compound, symmetry, system, functional, remark, result
tetragonal ScPd5As, P4/mmm, -, MACE-MPA-0 (machine-learned potential), -, modulus of rigidity (Hill average) 53.97 GPa; modulus of elasticity (Hill average) 143.2 GPa; elastic stiffness coefficient c11 188.0 GPa; elastic stiffness coefficient c12 110.2 GPa; elastic stiffness coefficient c13 108.1 GPa; elastic stiffness coefficient c33 212.5 GPa
trigonal MoMnGaC, P-3m1, -, DFT-HSE06, doubtful, modulus of rigidity (Hill average) 105.7 GPa; modulus of elasticity (Hill average) 251.8 GPa; elastic stiffness coefficient c11 262.1 GPa; elastic stiffness coefficient c12 43.94 GPa; elastic stiffness coefficient c13 84.89 GPa; elastic stiffness coefficient c33 278.2 GPa
Fe2AlGe, I4/mmm, -, PET-OMat-S (machine-learned potential), -, modulus of rigidity (Hill average) 92.93 GPa; modulus of elasticity (Hill average) 237.2 GPa; highest Gamma-point phonon wavenumber of the calculated cell 367.5 cm⁻¹; relative energy vs. the P4/mmm ordering with 67% heteroatomic pairs -13.53 meV/atom; Poisson's ratio from the Hill-averaged bulk and shear moduli 0.276; polycrystalline longitudinal elastic wave velocity vl 6.352 km s⁻¹
trigonal ordered MoPtSe2.5Te1.5, P3m1, -, r2SCAN+rVV10, -, modulus of rigidity (Hill average) 23.14 GPa; modulus of elasticity (Hill average) 58.03 GPa; elastic stiffness coefficient c11 129.5 GPa; elastic stiffness coefficient c12 33.71 GPa; elastic stiffness coefficient c13 23.22 GPa; elastic stiffness coefficient c33 29.34 GPa
tetragonal Mg2NaAlTe4, I-42m, -, MACE-MPA-0 (machine-learned potential), -, modulus of rigidity (Hill average) 9.73 GPa; modulus of elasticity (Hill average) 26.11 GPa; elastic stiffness coefficient c11 46.87 GPa; elastic stiffness coefficient c12 22.48 GPa; elastic stiffness coefficient c13 23.65 GPa; elastic stiffness coefficient c33 26.99 GPa
cubic ThRhAs, F-43m, cell parameters taken from ThRhSb, DFT-PBEsol, -, modulus of rigidity (Hill average) 23.13 GPa; modulus of elasticity (Hill average) 63.60 GPa; elastic stiffness coefficient c11 133.8 GPa; elastic stiffness coefficient c12 60.11 GPa; elastic stiffness coefficient c44 16.79 GPa; Poisson's ratio from the Hill-averaged bulk and shear moduli 0.375
monoclinic Fe2Co7Pd3, Cm, -, EAM (force field), -, modulus of rigidity (Hill average) 49.32 GPa; modulus of elasticity (Hill average) 135.0 GPa; Poisson's ratio from the Hill-averaged bulk and shear moduli 0.369; polycrystalline longitudinal elastic wave velocity vl 4.989 km s⁻¹; S-wave velocity of the polycrystalline material 2.275 km s⁻¹; Debye temperature from elastic constants 331.2 K
orthorhombic RuCu5, Cmmm, 5 GPa, SevenNet-l3i5 (machine-learned potential), -, modulus of rigidity (Hill average) 43.68 GPa; modulus of elasticity (Hill average) 121.8 GPa; Poisson's ratio from the Hill-averaged bulk and shear moduli 0.394; polycrystalline longitudinal elastic wave velocity vl 5.087 km s⁻¹; S-wave velocity of the polycrystalline material 2.128 km s⁻¹; Debye temperature from elastic constants 312.9 K
Mg2CdHgSe4, I-42m, -, PET-OMAD-S (machine-learned potential), -, modulus of rigidity (Hill average) 13.14 GPa; modulus of elasticity (Hill average) 36.11 GPa; elastic stiffness coefficient c11 59.32 GPa; elastic stiffness coefficient c12 43.55 GPa; elastic stiffness coefficient c13 42.90 GPa; elastic stiffness coefficient c33 54.80 GPa
triclinic Sr3Au2Sn3Pb, P-1, "ordering with P1 symmetry, 0% of pairs unlike", PET-OMAD-S (machine-learned potential), -, modulus of rigidity (Hill average) 21.76 GPa; modulus of elasticity (Hill average) 56.28 GPa; highest Gamma-point phonon wavenumber of the calculated cell 165.6 cm⁻¹; relative energy vs. the Cm ordering with 33% heteroatomic pairs -0.198 meV/atom; Poisson's ratio from the Hill-averaged bulk and shear moduli 0.293; polycrystalline longitudinal elastic wave velocity vl 3.050 km s⁻¹
monoclinic Ti2VMoC4, C2/m, -, PET-OMat-S (machine-learned potential), -, modulus of rigidity (Hill average) 182.2 GPa; modulus of elasticity (Hill average) 448.5 GPa; Poisson's ratio from the Hill-averaged bulk and shear moduli 0.231; polycrystalline longitudinal elastic wave velocity vl 9.241 km s⁻¹; S-wave velocity of the polycrystalline material 5.467 km s⁻¹; Debye temperature from elastic constants 839.8 K
trigonal RbMgIrCl6, P312, -, PET-MAD-S 1.6 (machine-learned potential), -, modulus of rigidity (Hill average) 10.06 GPa; modulus of elasticity (Hill average) 26.03 GPa; elastic stiffness coefficient c11 44.07 GPa; elastic stiffness coefficient c12 17.05 GPa; elastic stiffness coefficient c13 12.44 GPa; elastic stiffness coefficient c33 25.74 GPa